Within r2SCAN, RbSbF6 [R-3, #148] is found to have an ω_max of 680 cm⁻¹, a zone-center wavenumber νLO of the highest longitudinal mode of 680 cm⁻¹, a ⟨ωph⟩ of 272 cm⁻¹, a Debye temperature from the first moment of the phonon density of states of 522 K, a width of the largest phonon bandgap of 241 cm⁻¹ and a zero-point energy of 50.6 meV per atom.
Within r2SCAN, CrGaPtO6 [P4_2nm, #102] is found to have an rms displacement of O along c at 298 K of 0.059 Å and an rms vibrational amplitude of oxygen in a direction perpendicular to c at 298 K of 0.070 Å.
ordered Ge0.5Si0.5 [Pmma, #51] was studied in r2SCAN, where its frequency of the highest polar LO mode equals 371 cm⁻¹.
WLuO4Cl [P-1, #2] was studied in r2SCAN, where its O a-axis RMS displacement at 298 K equals 0.114 Å, its rms displacement u_rms of O along [010] at T = 298 K equals 0.108 Å, its rms displacement of O along c at 298 K equals 0.118 Å, its Cl a-axis RMS displacement at 298 K equals 0.115 Å, its rms displacement u_rms of Cl along [010] at T = 298 K equals 0.123 Å and its rms displacement of Cl along c at 298 K equals 0.105 Å.
Sr2(SeO4)F2 [C2/c] was studied in r2SCAN, where its averaged Sr self-IFC equals 116 N/m, its averaged Se self-IFC equals 967 N/m, its averaged O self-IFC equals 263 N/m and its averaged F self-IFC equals 74 N/m.
Ca2TaN3 [Cmc21] was studied in r2SCAN, where its volume equals 16.2 Å³ per atom.
YTe2 [P4/nmm] was studied in r²SCAN+rVV10 (remark: without LO-TO splitting), where its highest phonon wavenumber at q = 0 (without LO–TO splitting) equals 172 cm⁻¹.
Within HSE06, Sr4GeSe5 [I4, #79] is found to have a high-frequency relative permittivity of 5.63, a refractive index of 2.37, a birefringence magnitude of 0.126, a below-bandgap Fresnel reflectance of 0.166 and an αel of 42.4 Å³ per formula unit.
Within r2SCAN, PtNa2O2 [Immm, #71] (calculated at 300 K) is found to have a lattice component of thermal conductivity (κl) of 21 W/m-K, a phonon thermal conductivity of the isotopically pure crystal of 21 W/m-K, a lattice thermal conductivity including grain-boundary scattering (100 nm grains) of 14 W/m-K, a lattice thermal diffusivity of 8.4 mm²/s, a volumetric heat capacity at constant volume of 2.54 MJ/(m³ K) and a Cv-weighted anharmonic phonon linewidth as % of frequency of 1.4.
Cu2MgSiSe4 [Pmn21] was studied in r2SCAN, where its static εr equals 9.0.
Pd2NiAgO6 [C2/m, #12] (calculated at 300 K) was studied in r²SCAN+U, where its third- to second-order force ratio F3/F2 in percent at classical thermal displacements equals 15, its percentage of the inverse lifetime of heat-carrying phonons due to four-phonon collisions equals 10 and its tunnelling contribution as a percentage of thermal conductivity equals 5.
AlInCu2Te4 [I-42m, #121] was studied in r²SCAN+rVV10, where its ΔEf equals -0.36 eV atom⁻¹.
Within r²SCAN+rVV10, MnZnTe2 [P-4m2, #115] (calculated at 300 K) is found to have a third- to second-order force ratio F3/F2 in percent at classical thermal displacements of 23, a percentage of the inverse lifetime of heat-carrying phonons due to four-phonon collisions of 27 and a tunnelling contribution as a percentage of thermal conductivity of 0.00.
Sr2Si5N8 [Pmn2_1, #31] (calculated at 600 K) was studied in r2SCAN, where its lattice component of thermal conductivity (κl) equals 2.7 W/m-K, its phonon thermal conductivity of the isotopically pure crystal equals 2.8 W/m-K, its lattice thermal conductivity including grain-boundary scattering (100 nm grains) equals 2.5 W/m-K, its lattice thermal diffusivity equals 0.94 mm²/s, its volumetric heat capacity at constant volume equals 2.91 MJ/(m³ K) and its Cv-weighted anharmonic phonon linewidth as % of frequency equals 4.7.
Within r2SCAN, IrSbP [P2_1/c, #14] (calculated at 300 K) is found to have a median mean free path of heat-carrying phonons of 180 nm, a median group speed of heat-conducting phonon modes of 2.8 km s⁻¹ and a median relaxation time of heat-carrying phonons of 59 ps.
SnZn2SiN4 [I-4, #82] was studied in r2SCAN, where its static εr equals 10.6.
Ag2WS4 [P-42m] was studied in r²SCAN+rVV10 and r²SCAN, where its electron–LO-phonon coupling constant αe equals 0.289, its polaron binding energy for electrons equals 12 meV, its conduction-band polaron mass equals 1.3 m₀, its hole polaron coupling constant (Froehlich alpha) equals 0.262, its hole-polaron binding energy Eb equals 10 meV and its polaron effective mass mp* (holes) equals 0.81 m₀.
SrSi7P10 [P1] was studied in HSE06 + SOC, where its intrinsic S at T = 900 K (DOS scattering model) equals -737 uV/K.
Within r2SCAN, ScB2C2 [Pbam, #55] is found to have a compliance coefficient S11 (0 K) of 1.63 1/TPa, a compliance coefficient S22 (0 K) of 1.56 1/TPa, a compliance coefficient S33 (0 K) of 4.09 1/TPa, a compliance coefficient S12 (0 K) of -0.29 1/TPa, a compliance coefficient S13 (0 K) of -0.15 1/TPa and a compliance coefficient S23 (0 K) of -0.25 1/TPa.
BaAgF5 [P-1] was studied in r2SCAN, where its frequency of the highest polar LO mode equals 617 cm⁻¹.
Within PBEsol+U, RuCoCaO6 [P312, #149] (remark: signs depend on the cell's orientation) is found to have a piezoelectric charge coefficient d14 of -10.4 pC/N and a piezoelectric charge coefficient d22 of -6.1 pC/N.
BaPdGe3 [I4mm] was studied in r2SCAN, where its ω_max equals 207 cm⁻¹, its ⟨ωph⟩ equals 126 cm⁻¹, its Debye temperature from the first moment of the phonon density of states equals 241 K, its width of the largest phonon bandgap equals 0 cm⁻¹, its zero-point energy equals 23.4 meV per atom and its constant-volume specific heat capacity at 298 K equals 0.261 J/g·K.
Within HSE06, ThRb2Si3O9 [P6_3/m, #176] is found to have a high-frequency relative permittivity of 2.56, a refractive index of 1.60, a birefringence magnitude of 0.026, a below-bandgap Fresnel reflectance of 0.053 and an αel of 20.1 Å³ per formula unit.
PdFeHf2Sb2 [I-42d, #122] was studied in r2SCAN, where its high-frequency relative permittivity equals 17.6, its ionic dielectric constant equals 8.86, its refractive index equals 4.19, its birefringence magnitude equals 0.005, its below-bandgap Fresnel reflectance equals 0.378 and its αel equals 23.9 Å³ per formula unit.